Computed values

With LAK on r2SCAN geometries, we obtain for an O atom (bonded to 1 In and 2 Ga; 2.81 Å from the defect) at interstitial H (charge +1; as a hydroxyl; nearest metals Ga at 2.4 Å, In at 2.7 Å, Ga at 2.8 Å, Zn at 2.9 Å and Ga at 2.9 Å) in amorphous InGaZnO4 with a low mass density of 5.53 g cm⁻³ (remark: such values missed their lab check; a learned potential made the glass) an oxygen-17 quadrupolar coupling C_Q of 3.58 MHz.